Simulation summary

Task: estimate the MS1 result for a two-dimensional structure of RaGa2Br6.
Answer: electron affinity χ 3.17 eV

Task: estimate the r²SCAN result for Ta6W5Mo (space group Immm, no. 71).
Answer: unit cell dimension a 4.559 Å, b 6.447 Å and c 13.69 Å

Task: estimate the rev-vdW-DF2 result for Au on the Pd site (next to 10 Pd and 2 Sn) in Pd5Sn (space group R32, no. 155) (1 in 20).
Answer: electronic density of states near the Fermi level (within about 0.4 eV) 0.737 states/eV per atom

Q: What does r²SCAN+SOC give for HfTiInN(10-10) surface (space group P-3m1, no. 164) (8.2 Å film) (remark: doubtful: it includes the strain energy of another functional's geometry)?
A: The surface energy is 2.27 J/m².

Task: estimate the HSE06 result for Sc on the W site in wolframite-type magnesium tungsten oxide (space group P2/c, no. 13) (1 in 4) (remark: doubtful: it includes the strain energy of another functional's geometry).
Answer: substitution energy E_sub 3.74 eV

Task: estimate the r²SCAN+D4 result for Ga4Al4TeSe7 (space group P3m1, no. 156).
Answer: calculated largest eigenvalue gap in the neighborhood of the Fermi level 1.069 eV and calculated HOMO-LUMO energy gap ΔEHL 1.069 eV

Task: estimate the PBEsol result for the (100) surface of Pd7GaAs2 (space group I4/mmm) (7.9 Å film).
Answer: electronic density of states near the Fermi level (within about 0.2 eV) 0.413 states/eV per atom

Q: What does HSE06 give for V substituting for Ti in tetragonal PbTiO3 (space group P4mm) (12.5% V) (remark: doubtful: differences from other cells or methods may come from unequal k-meshes, smearings or other settings)?
A: The largest on-site spin moment is 0.773 μ_B.

Task: estimate the r²SCAN result for RbKSb2S4(100) surface (space group C2, no. 5) (7.6 Å film).
Answer: valence band maximum below the vacuum level 4.37 eV

Q: What does HISS give for a neutral Au interstitial in Sr8Pd5Au (space group I-4) (28-atom cell)?
A: The electronic density of states near the Fermi level (within about 0.4 eV) is 0.385 states/eV per atom.

Q: What does SevenNet-l3i5 (machine-learned potential) give for Ca4Pt4SiGe3 (space group R3)?
A: The highest Γ-point phonon frequency of the simulation cell is 403.2 cm^-1 and the ΔE_mix vs. P213 CaPtSi and P213 CaPtGe is -3.292 meV per atom.

Q: What does HSE06 give for H on the O site (3-fold site) in a sheet of palladium selenite (PdSeO3) (1 in 18) (remark: doubtful: it relaxed to a cell whose proportions differ from the given one's by over 8%)?
A: The substitution energy E_sub is 2.74 eV.